Computed values

According to DFT (r2SCAN), Sn at the In position paired with an interstitial H atom in zinc blende indium phosphide in F-43m has a (2+/0) transition level above the valence band of 0.49 eV.

According to r2SCAN+rVV10 with HSE06 band edges, an interstitial Mg atom in 2H-tungsten diselenide (remark: further charges may be stable) has a (2+/+) double donor level above the valence band of 1.19 eV and a (2+/+) double donor level below the conduction band of 0.31 eV.

According to r2SCAN with HSE06 band edges, Mg at the Lu position in M'-type lutetium tantalate (remark: further charges may be stable) has a (0/−) acceptor level above the valence band of 0.88 eV and a (0/−) acceptor level below the conduction band of 4.87 eV.

At the r2SCAN with HSE06 band edges level, Cl at the O position in BaIn2O4 in P2_1/c (4e (0.09, 0.69, 0.45)) shows a (+/0) donor level above the valence band of 2.70 eV and a (+/0) donor level below the conduction band of 0.01 eV.

According to DD-RSH-CAM, N vacancy in Hf2ON2 in P1 (site 1a at 0.74 0.49 0.95) has a (3+/2+) triple donor level above the valence band of 1.82 eV, a (3+/2+) triple donor level below the conduction band of 1.72 eV, a (2+/+) double donor level above the valence band of 2.21 eV, a (2+/+) double donor level below the conduction band of 1.33 eV, a (+/0) donor level above the valence band of 3.26 eV and a (+/0) donor level below the conduction band of 0.27 eV.

At the r2SCAN+rVV10 with HSE06 band edges level, a missing Se atom in ordered Mg0.5Hg0.5Se in P-4m2 shows a (2+/0) transition level above the valence band of 0.83 eV and a (2+/0) transition level below the conduction band of 0.68 eV.

At the DD-RSH-CAM level, interstitial H in Ta3SBr7 in Cm shows a (+/0) donor level above the valence band of 0.64 eV, a (+/0) donor level below the conduction band of 1.39 eV, a (0/−) acceptor level above the valence band of 1.57 eV and a (0/−) acceptor level below the conduction band of 0.46 eV.

At the r2SCAN+rVV10 with HSE06 band edges level, N at the S position in Ag2CdSnSe2S2 in Fmm2 shows a (0/−) acceptor level above the valence band of 0.09 eV and a (0/−) acceptor level below the conduction band of 0.82 eV.

According to hybrid DFT (HSE06), a missing Cu atom in wittichenite (BiCu3S3) (on the 4a site, fractional coordinates 0.13, 0.36, 0.91) has a (0/−) acceptor level above the valence band of 0.07 eV and a (0/−) acceptor level below the conduction band of 1.64 eV.

At the r2SCAN with HSE06 band edges level, Sr vacancy in Sr4RhTaO8 in Cmmm (site 4j at 0 0.15 0.5) (remark: further charges may be stable) shows a (−/2−) double acceptor level above the valence band of 0.90 eV and a (−/2−) double acceptor level below the conduction band of 2.60 eV.

At the r2SCAN with HSE06 band edges level, a missing Sr atom in Sr2TaN3 in C2/c (frac. coords [0.24, 0.2, 0.86], Wyckoff symbol 8f) (remark: further charges may be stable) shows a (0/2−) transition level above the valence band of 1.03 eV and a (0/2−) transition level below the conduction band of 2.48 eV.

According to DFT (r2SCAN), N at the O position paired with an interstitial H atom in α-quartz germanium dioxide has a (2+/+) double donor level above the valence band of -0.92 eV and a (+/0) donor level above the valence band of 0.62 eV.